r²SCAN predicts that iodine trapped by the silicon vacancy in orthorhombic NiSi (space group Pnma) (I adjacent to 6 Ni and 3 Si, including the cost of creating the vacancy, HI as I source with H₂ as by-product, elemental reservoir for the removed Si) (remark: not checked against measurements) has a dissolution energy neglecting zero-point vibrations of 4.25 eV and a ZPE-corrected solution energy of 4.27 eV. r²SCAN with half a core hole predicts that an O atom (neighbours Ga at 1.85 Å (which has 4 O), Ga at 1.85 Å (4 O), Zn at 1.99 Å (5 O)) in amorphous gallium zinc oxide with an atomic Ga:Zn ratio of 5:1 (melt-quench model no. 6, without defects, 1 eV smearing, energy calibration from the experimental ZnO peak position) (remark: not checked against measurements; a learned potential made the glass) has an O K-edge σ_abs at peak 1 of 3 of 0.91 Mb, an O K-edge XAS intensity at the top of peak 2 of 3 (as a cross section) of 1.29 Mb and a photoabsorption cross-section σ at the 3rd of 3 O K-edge peaks of 0.54 Mb.